Computed values

Q: What does DFT (r2SCAN) give for beryllium (P6_3/mmc) (under [2-1-10] uniaxial tensile stress)?
A: The true tensile stress (at 13.8% tensile strain) is 21.7 GPa and the true tensile stress (at 14.4% tensile strain) is 21.5 GPa.

Task: estimate the DD-PBE0 on HSE06 geometries result for Si on Ge's site next to a vacancy of Ge in rutile GeO2 (P42/mnm) (charge -3, spin 1/2, about C1 symmetry, nucleus: O with 1 Si at 1.80 Å and 1 Ge at 1.93 Å, with the most spin) (remark: the sign means little, as η is near 1).
Answer: quadrupole coupling eQVzz/h of ¹⁷O -13.0 MHz

Task: estimate the LAK on r2SCAN geometries result for an O atom (bonded to 2 In and 1 Ga; 2.58 Å from the defect) at an O vacancy with one H 2.2 Å away (charge -1; as H on metal; the missing O was bonded to 1 In, 1 Ga and 2 Zn; the metals nearest to the vacant site are Zn at 1.4 Å, Ga at 1.5 Å, Zn at 2.0 Å, In at 2.4 Å and Zn at 3.4 Å) in amorphous oxide with a metal composition of In:Ga:Zn = 4:2:3 (remark: such values missed their lab check; a learned potential made the glass; it may ionize in a larger cell; metals trap two of the electrons, and in HSE06 such forms are almost never as stable as charge +1).
Answer: quadrupole coupling C_Q of ¹⁷O 3.91 MHz

Task: estimate the r2SCAN+rVV10 result for a polar tetragonal (P4mm) BaTiO3(001) slab between the (001) faces of two short-circuited chromium electrodes (17 cation planes thick, ending in BaO, bcc Cr strained to fit the film, started as one domain, polarity named as it started, planes counted from the interface that the polarization points away from) (remark: not checked against measurements; the film split into two opposed domains, so its polarization and field are only means).
Answer: out-of-plane polar cation-anion offset in cation plane 13 -0.12 Å, out-of-plane polar cation-anion offset in cation plane 14 -0.18 Å, out-of-plane polar cation-anion offset in cation plane 15 -0.20 Å, out-of-plane polar cation-anion offset in cation plane 16 -0.25 Å and out-of-plane polar cation-anion offset in cation plane 17 -0.60 Å

Q: What does hybrid DFT (HSE06) give for an O vacancy in a stack of amorphous Al2O3 between TiN(001) electrodes (2.0 Å from the electrode's outer plane at interface 2, at a site bonded to 2 Al + 1 Ti, 8.6×10¹³ per cm²) (remark: one site in one model; not checked against measurements)?
A: The scavenging energy to move this site's O into the electrode (negative if favourable) (on an inner site of the electrode's N, which is pushed towards the interface or into it) is 5.54 eV.

Q: What does PBEsol ΔSCF on r2SCAN+rVV10 geometries give for an O atom (bonded to C, and to Zr of the surface) of intact adsorbed CF3COOH on bare m-ZrO2(-111) surface (areal coverage of 0.75 per square nanometer) (remark: its lab check passed, but had no case like this; at best metastable, as a reacted form is lower; a bond of the surface opens)?
A: The core-level O 1s binding energy (from the vacuum level of the adsorbate-free surface, calibrated to one measured line) is 536.55 eV and the core-level O 1s binding-energy shift (relative to the substrate's own line) is 1.21 eV.

Task: estimate the RPBE on rescaled r2SCAN geometries result for a substrate-free layer, 1.73 nm thick, parallel to the (010) plane of zirconium disilicide (Cmcm) (11 atomic planes, Si termination top and bottom, bulk-truncated d12(Si–Zr) = 2.14 Å, 300 K, I ∥ [100]) (remark: not checked against measurements).
Answer: ballistic conductance per width 12.1 G₀/nm, ballistic conductance per cross-sectional area 0.539 ×10¹⁵ S/m², ratio to the bulk's ballistic conductance per area 1.58 and ratio to the bulk's conductivity (at the same constant relaxation time) 1.31

Q: What does rev-vdW-DF2 give for H2 adsorbed on the Mo(321) surface precovered with 10.8 × 10^14 F atoms/cm² (cell cross-section 1.11 nm^2) (remark: a rough estimate, and no saddle)?
A: The energy to press the molecule through the layer, relative to the gas is 0.44 eV.

Q: What does DFT (PBEsol) give for N-doped Pca2₁ HfO2 with N substituting on 3.12% of the anion sublattice and compensating O vacancies on 1.56% of O sites (biaxially strained (-2%) (111) film, Hf32O61N2 cell, single-domain reversal with the polar and non-polar spacer layers swapping roles) (remark: the same calculation in r2SCAN+rVV10 missed its lab check; real films switch at far lower fields)?
A: The intrinsic coercive field from the path's steepest slope (forward) is 12.2 MV/cm and the intrinsic coercive field from the path's steepest slope (backward) is 9.1 MV/cm.

Task: estimate the harmonic transition-state theory on optB88-vdW//rev-vdW-DF2 result for the reaction CHCHCH* → C2H2* + CH* on Al-terminated Ni2Al3(10-11) (remark: the same calculation in rev-vdW-DF2 missed its lab check on barriers; a much lower path may exist).
Answer: log10 of the forward rate constant in s⁻¹ (200 °C) -2.5, log10 of the forward rate constant in s⁻¹ (300 °C) 0.2, log10 of the forward rate constant in s⁻¹ (400 °C) 2.1 and log10 of the backward rate constant in s⁻¹ (300 °C, per site at unit coverages) -6.9

Q: What does LAK on r2SCAN geometries give for an O atom (bonded to 3 In and 1 Ga; 2.92 Å from the defect) at interstitial H (charge -1; as H on metal; nearest metals In at 1.8 Å, Ga at 1.9 Å, Ga at 2.7 Å, Ga at 3.2 Å and In at 3.2 Å) in amorphous oxide with a metal composition of In:Ga:Zn = 2:1:1 (remark: such values missed their lab check; a learned potential made the glass; the structure isn't a minimum in HSE06; usually not the lowest form at this charge; includes a lasting rearrangement of the glass; the sign means little, as η is near 1)?
A: The quadrupole coupling C_Q of ¹⁷O is -1.27 MHz.

Q: What does HSE06 on r2SCAN geometries give for a Ga atom (bonded to 4 O; 2.98 Å from the defect) at an O vacancy (charge +2; the missing O was bonded to 3 Ga; nearest metals Ga at 1.9 Å, Ga at 2.6 Å, Ga at 2.8 Å, Ga at 3.0 Å and Ga at 3.0 Å) in amorphous Ga-Zn-O with Ga:Zn = 5:1 (remark: such values missed their lab check; a learned potential made the glass; includes a lasting rearrangement of the glass)?
A: The quadrupole coupling C_Q of ⁷¹Ga is 19.2 MHz.

Q: What does rev-vdW-DF2 give for the reaction Hf(N(CH3)2)Cp(NH)* → HfCp(NH)* + N(CH3)2* on Hf/N-terminated HfN(100) (remark: this method missed its lab check)?
A: The activation barrier from the adsorbed reactant is 1.38 eV.

Q: What does DFT (r2SCAN) give for a Ga atom (bonded to 5 O; 3.02 Å from the defect) at interstitial H (charge +1; as a hydroxyl; nearest metals Ga at 2.2 Å, Ga at 2.5 Å, In at 2.6 Å, Ga at 2.8 Å and Ga at 3.0 Å) in amorphous In-Ga-O with In:Ga = 1:5 (remark: such values missed their lab check; a learned potential made the glass)?
A: The quadrupole coupling C_Q of ⁷¹Ga is -13.7 MHz and the field-gradient asymmetry η is 0.37.

Task: estimate the r2SCAN+rVV10 result for a short-circuited capacitor of tetragonal P4mm KNbO3(001) with Ni-terminated NiAl(001) electrodes (16 cation planes thick, ending in NbO2 below and KO above, CsCl-type NiAl strained to fit the film, abrupt single-domain model, polarized toward the top interface, reached by spontaneous reversal from the opposite polarity, at the interface that the polarization points toward) (remark: not checked against measurements).
Answer: distance from the film's outermost cations to the electrode's first plane 2.36 Å, buckling of the electrode's first plane 0.34 Å, Bader charge of the nearer half of the electrode 0.64 e/nm², mean Bader charge of the film's outermost O -1.16 e and greatest height of the film's O beyond its outermost cations 0.17 Å

Q: What does RPBE give for diffusion of the pair of substitutional Al and a vacancy on Si sites in bulk C11b WSi2 (remark: not checked against measurements)?
A: The migration barrier is 0.61 eV.

Q: What does ωB97X-D3(BJ) give for the gas-phase insertion NbH3Cp2 + SiCl2 → NbH2(SiHCl2)Cp2?
A: The Hirshfeld charge on the Nb in the product is 0.40 e and the Hirshfeld charge on the Si in the product is 0.15 e.

Task: estimate the hybrid DFT (HSE06) result for bromine incorporated on the selenium sublattice (Br(Se)) in rhombohedral bismuth(III) selenide (Wyckoff position 6c, coordinated by 3 Bi at an average distance of 2.85 Å).
Answer: distance from the Br atom to its nearest neighbour, Bi (charge +1) 3.04 Å and displacement of the Br atom from the lattice site (charge +1) 0.04 Å

Q: What does LAK ΔSCF on r2SCAN geometries give for a Ga atom (with a share of the trapped electrons; neighbours O at 1.93, 1.94, 2.02 and 2.04 Å; nearest metal In at 2.80 Å; 3.29 Å from the defect) at interstitial H (charge -1; as a hydroxyl; nearest metals Ga at 2.5 Å, In at 2.7 Å, In at 2.8 Å, In at 3.0 Å and In at 3.1 Å) in amorphous In-Ga-O with In:Ga = 2:1 (remark: not checked against measurements; a learned potential made the glass; it may ionize in a larger cell; metals trap two of the electrons, and in HSE06 such forms are almost never as stable as charge +1; includes a lasting rearrangement of the glass; without the cell's charged background, about 0.2 eV higher per unit of positive charge)?
A: The core-level Ga 2p binding-energy shift (relative to its element's mean in the defect-free film) is -0.61 eV.

Q: What does ωB97X-D3(BJ) give for the reactant complex (RC) for the ligand-exchange reaction Ti(CH3)Cl3 + SiH3N(CH3)2 → Ti(N(CH3)2)Cl3 + SiH3CH3 in the gas phase (in the singlet electronic state)?
A: The Ti-C distance (bond that the reaction breaks) is 2.05 Å, the Ti-C Mayer bond order (bond that the reaction breaks) is 1.18, the Si-N distance (bond that the reaction breaks) is 1.80 Å, the Si-N Mayer bond order (bond that the reaction breaks) is 0.84, the Ti-N distance (bond that the reaction forms) is 2.32 Å and the Ti-N Mayer bond order (bond that the reaction forms) is 0.35.

Task: estimate the PBEsol ΔSCF on r2SCAN+rVV10 geometries result for a C atom (in C2H6Al; bonded to 3 H and Al; C-Al 1.95 Å) of the adsorbed product of the step AlMe3 → AlMe2* + Me* on clean (110)-oriented InAs surface (areal coverage of 0.64 per square nanometer) (remark: its lab check passed, but had no case like this; the product may have lower forms).
Answer: core-level C 1s binding energy (from the vacuum level of the adsorbate-free surface, calibrated to one measured line) 288.23 eV

Task: estimate the PBEsol on HSE06 geometries result for N on O's site next to Sb on Sn's site in rutile SnO2 (P42/mnm) (charge +1, spin 1/2, about Cs symmetry, nucleus: Sn with 5 O at 2.02 to 2.07 Å and 1 N at 2.14 Å, 2.14 Å from the atom with the most spin).
Answer: net spin on the atom (in its Voronoi cell) -0.004 electrons

Q: What does r2SCAN with a full core hole give for a hydroxyl's O at interstitial H (charge +1) in amorphous oxide with a metal composition of In:Ga:Zn = 10:1:1 (remark: such values missed their lab check; a learned potential made the glass; some sites aren't minima in HSE06; some sites include a lasting rearrangement of the glass)?
A: The shift of the onset of the O K-edge absorption (relative to the same atom without the defect, mean over the 6 sites where it's bonded to 2 In) is 1.86 eV, the shift of the onset of the O K-edge absorption (relative to the same atom without the defect, mean over the 7 sites where it's bonded to 2 In and 1 Zn) is 2.12 eV, the shift of the onset of the O K-edge absorption (relative to the same atom without the defect, mean over the 13 sites where it's bonded to 3 In) is 1.97 eV, the shift of the centroid of the O K-edge absorption (relative to the same atom without the defect, mean over 28 sites) is 1.01 eV, the shift of the centroid of the O K-edge absorption (relative to the same atom without the defect, lowest of 28 sites) is 0.57 eV and the shift of the centroid of the O K-edge absorption (relative to the same atom without the defect, highest of 28 sites) is 1.58 eV.

Q: What does RPBE at r2SCAN's lattice give for the nitrogen self-interstitial (N(i)) in aluminum nitride (charge -3, Cs symmetry, local vibrational mode: the only one found about its light atoms, mainly a stretch of Al-N)?
A: The harmonic wavenumber is 953 cm-1.

Q: What does binary-encounter-Bethe (BEB) theory on G0W0 levels//ωB97X-D3(BJ) give for gaseous MoCl2(NCMe)2 (name: bis(acetonitrile)dichloromolybdenum) (remark: not checked against measurements)?
A: The total electron-impact ionization cross section at 50 eV is 28.3 Å², the total electron-impact ionization cross section at 70 eV is 29.1 Å², the total electron-impact ionization cross section at 100 eV is 27.8 Å², the total electron-impact ionization cross section at 200 eV is 21.6 Å², the total electron-impact ionization cross section at 500 eV is 12.5 Å² and the total electron-impact ionization cross section at 1000 eV is 7.53 Å².

Q: What does HSE06-D3(BJ)//r2SCAN+rVV10 give for the reaction CH3* → CH2* + H* (decomposition of an adsorbed fragment; the group's H moves to a surface Si atom that is bonded to its site) at the two atoms of one dimer (Si-CH3 and bare Si) on 2×1-reconstructed 3C-SiC(001) surface, otherwise fully H-terminated (periodic surface cell, 1.52 nm²) (remark: not checked against measurements)?
A: The reaction energy is 0.58 eV.

Q: What does hybrid DFT (HSE06) give for magnesium incorporated on the titanium sublattice neighboring aluminum incorporated on the titanium sublattice (Mg(Ti)–Al(Ti)) in rutile titania (charge 0, spin 1/2, about C1 symmetry, nucleus: Ti with 6 O at 1.79 to 2.23 Å, 2.23 Å from the atom with the most spin) (remark: a lower, rearranged state exists)?
A: The isotropic ⁴⁷Ti hyperfine coupling a is 0.87 MHz, the axial ⁴⁷Ti hyperfine coupling b (A∥ = a + 2b) is -0.12 MHz, the quadrupole coupling eQVzz/h of ⁴⁷Ti is -46.5 MHz, the field-gradient asymmetry η is 0.57, the net spin on the atom (in its Voronoi cell) is -0.004 electrons and the net p spin on the atom (in its PAW sphere) is -0.001 electrons.

Task: estimate the HSE06-D3(BJ)//r2SCAN+rVV10 with a ωB97M-V cluster correction result for the reaction O-H* + O-VCl3* → (O)2VCl2* + HCl (later ligand exchange; following O-H* + VCl4 → O-VCl3* + HCl; the grafted V is bonded to one O and one OH of the surface) on amorphous SiO2 surface with an OH density of 4.1 nm⁻² (periodic surface cell, 1.45 nm²) (remark: r2SCAN+rVV10 missed its lab check on barriers; one patch of a glass that a learned potential made).
Answer: activation barrier 0.97 eV and reverse barrier (from the adsorbed products) 0.65 eV

Q: What does DFT (r2SCAN) give for a Ga atom (bonded to 4 O; 3.12 Å from the defect) at an O vacancy (charge +2; the missing O was bonded to 3 Ga; nearest metals Ga at 2.0 Å, Ga at 2.5 Å, Ga at 3.1 Å, Ga at 3.5 Å and Ga at 3.5 Å) in amorphous Ga-Zn-O with Ga:Zn = 2:1 (remark: such values missed their lab check; a learned potential made the glass)?
A: The quadrupole coupling C_Q of ⁷¹Ga is 23.6 MHz and the field-gradient asymmetry η is 0.03.

Q: What does hybrid DFT (HSE06) give for an In atom (bonded to 5 O at 2.01 to 2.33 Å; 4.0 Å from the defect's centre; 0.7 Å into the amorphous SiO2 from the interface) at an O vacancy with added N (charge +5; 2.1 Å into the amorphous InGaZnO4 from the interface) in a stack of amorphous SiO2 on amorphous InGaZnO4 (remark: one small model of the interface; includes a wider rearrangement of the stack; an unsure alignment; atoms move off their sites; the passivant doesn't stay bonded at the defect)?
A: The intrinsic-atomic-orbital (IAO) charge of In (ground state) is 1.33 e.

Q: What does DFT (PBEsol) give for a rutile (100) TiO2/ZrO2 SL ((m, n) = (7, 1) cation planes, stress σ = 0, SG P2, ideal rutile basis) (remark: not checked against measurements; the rutile cell can't hold a distortion that may lower it; functionals disagree on whether it's polar; the cell is polar, so this may be a frozen ferroelectric's response; undoped rutile TiO2 comes out much too soft)?
A: The ionic polarization from formal charges is 16.9 μC/cm².

Task: estimate the hybrid DFT (HSE06) result for In vacancy decorated with 2 H atoms near the amorphous HfO2/amorphous In2O3 interface (3.0 angstroms inside the In2O3 (amorphous) from interface 1) (remark: one site in one model; includes a wider rearrangement of the stack; a broken-symmetry spin state; not checked against measurements).
Answer: binding energy (positive if bound) relative to 2 free H atoms (charge +2 before and after) 8.32 eV